Simulation summary

rev-vdW-DF2 gives the band of the Si-Ge stretch of GeH2 bonded to C and Si (mixed with the motion of the slab's own bonds; rock of GeH2 bonded to C and Si; one mode per cell) at the reacting site after the step GeH3CH3(g) → GeH2CH3* + H* (at the two atoms of one dimer (bare Si and bare Si)) on clean Si(001)-(2×1) surface (2.4 nm² supercell) (remark: the product may have lower forms; less sure, as it couples to atoms that were held) a harmonic wavenumber of 389 cm^-1.
rev-vdW-DF2 predicts that the band of the symmetric B-H stretch of BH2 bonded to Ge (one mode per cell) at the reacting site after the step BH3(g) → BH2* + H* (at two bonded surface atoms (bare Ge and bare Ge)) on otherwise H-passivated (110) surface of Ge (1.4 nm² supercell) (remark: the product may have lower forms) has a harmonic wavenumber of 2515 cm^-1.